At the DFT-HSE06 level, orthorhombic LuNbO4 (Cmc21, No. 36) shows a cell volume per atom of 13.0 Å^3/atom.